Computed values

CsHSe, slab model of the (100) surface, about 10 Å thick (on the ordered crystal's own axes), with Rb for the outermost Cs; HSE06 hybrid DFT; calculated E_gap 3.49 eV